Computed values

crystal	symmetry	case	theory	remark	Mo-Si bond length (most elongated bond of this type) under a tensile strain of 27.5% [Å]
MoSi2 (molybdenum disilicide)	I4/mmm, #139	C11b phase, under uniaxial tensile stress along [110]	DFT-r2SCAN	past the first instability in r2SCAN	3.155